{"formula": "Zn₂SnGeO₆", "sg": "R3, no. 146", "xc": "DFT-PBE", "lowest optical phonon at the zone centre (negative if imaginary) [cm⁻¹]": 107.1}
{"formula": "hexagonal close-packed Zr", "case": "+1% uniaxial strain along [0001], other dimensions held", "xc": "DFT-PBE", "lowest optical phonon at the zone centre (negative if imaginary) [cm⁻¹]": 75.72}
{"formula": "Ga₄Sb₃P", "sg": "P4̄3m, no. 215", "xc": "PET-OMAD-S (machine-learned potential)", "lowest optical phonon at the zone centre (negative if imaginary) [cm⁻¹]": 56.66}
{"formula": "TiWSiGe", "sg": "Pmm2, no. 25", "xc": "PET-OMAD-S (machine-learned potential)", "lowest optical phonon at the zone centre (negative if imaginary) [cm⁻¹]": 102.9}
{"formula": "GaAl2Sb3", "sg": "P3m1", "case": "-1.2% uniaxial strain along [0001]", "xc": "DFT-PBE", "lowest optical phonon at the zone centre (negative if imaginary) [cm⁻¹]": 40.94}
{"formula": "HgZnSTe", "sg": "Pmm2, no. 25", "case": "-0.8% biaxial strain in the (001) plane", "xc": "Stillinger-Weber (force field)", "lowest optical phonon at the zone centre (negative if imaginary) [cm⁻¹]": 83.04}
{"formula": "LaYAl₂O₆", "sg": "R32, no. 155", "xc": "DFT-PBE", "lowest optical phonon at the zone centre (negative if imaginary) [cm⁻¹]": -83.98}
{"formula": "Be", "sg": "P6₃/mmc, no. 194", "case": "-0.8% biaxial strain in the (0001) plane", "xc": "DFT-PBEsol", "lowest optical phonon at the zone centre (negative if imaginary) [cm⁻¹]": 476.0}
{"formula": "alpha-NiS", "sg": "P6₃/mmc, no. 194", "case": "-1% biaxial strain in the (0001) plane", "xc": "DFT-PBEsol", "lowest optical phonon at the zone centre (negative if imaginary) [cm⁻¹]": 109.3}
{"formula": "ZrRuSiN", "sg": "R3m", "xc": "PET-OMat-S (machine-learned potential)", "remark": "doubtful: it relaxed to a cell whose proportions differ from the given one's by over 8%", "lowest optical phonon at the zone centre (negative if imaginary) [cm⁻¹]": 94.44}
{"formula": "PbSi₂Ge₃", "sg": "I4̄m2, no. 119", "xc": "AM05", "lowest optical phonon at the zone centre (negative if imaginary) [cm⁻¹]": 43.44}
{"formula": "Ba2MnTaO6", "sg": "P4/mmm", "xc": "PET-OMat-S (machine-learned potential)", "lowest optical phonon at the zone centre (negative if imaginary) [cm⁻¹]": 69.32}
{"formula": "fluorite-type SiO₂", "sg": "Fm3̄m, no. 225", "experiment": "SiO2 (amorphous): electronic permittivity 2.1", "xc": "DFT-PBE", "lowest optical phonon at the zone centre (negative if imaginary) [cm⁻¹]": 254.1, "mean electronic relative permittivity": 4.463}
{"formula": "Pb₂HfTiO₆", "sg": "Fm3̄m, no. 225", "xc": "DFT-PBEsol", "lowest optical phonon at the zone centre (negative if imaginary) [cm⁻¹]": -136.2}
{"formula": "ScTlSe₂", "sg": "R3̄m, no. 166", "case": "-2.4% uniaxial strain along [0001]", "xc": "DFT-PBE", "lowest optical phonon at the zone centre (negative if imaginary) [cm⁻¹]": 47.37}
{"formula": "TlSbO₂", "sg": "P4mm, no. 99", "xc": "MACE-MPA-0+D3(BJ) (machine-learned potential)", "lowest optical phonon at the zone centre (negative if imaginary) [cm⁻¹]": 76.79}
{"formula": "CuAl", "sg": "P4/mmm, no. 123", "case": "on the lattice of TiAl", "xc": "DFT-PBEsol", "lowest optical phonon at the zone centre (negative if imaginary) [cm⁻¹]": 113.8}
{"formula": "WSSe", "case": "2D sheet", "xc": "DFT (LDA)", "lowest optical phonon at the zone centre (negative if imaginary) [cm⁻¹]": 205.2}
{"formula": "NbP", "sg": "I41md", "case": "-0.8% biaxial strain in the (001) plane", "xc": "PET-OMAD-S (machine-learned potential)", "lowest optical phonon at the zone centre (negative if imaginary) [cm⁻¹]": 171.3}
{"formula": "Zr₃Mo₃Bi₂", "sg": "R32, no. 155", "xc": "PET-MAD-S 1.6 (machine-learned potential)", "lowest optical phonon at the zone centre (negative if imaginary) [cm⁻¹]": 80.82}
{"formula": "MoWS₄", "case": "2D sheet, +3% biaxial strain in its plane", "xc": "GFN1-xTB (tight binding)", "lowest optical phonon at the zone centre (negative if imaginary) [cm⁻¹]": 108.9}
{"formula": "Ga₃SbN₄", "sg": "P3m1, no. 156", "xc": "PET-MAD-S 1.6 (machine-learned potential)", "lowest optical phonon at the zone centre (negative if imaginary) [cm⁻¹]": 49.41}
{"formula": "Pb₂NCl", "sg": "R3̄m, no. 166", "xc": "DFT (LDA)", "lowest optical phonon at the zone centre (negative if imaginary) [cm⁻¹]": 63.43}
{"formula": "2H-WSe₂", "sg": "P6₃/mmc, no. 194", "case": "+0.8% uniaxial strain along [1-100]", "xc": "GFN1-xTB (tight binding)", "lowest optical phonon at the zone centre (negative if imaginary) [cm⁻¹]": 22.87}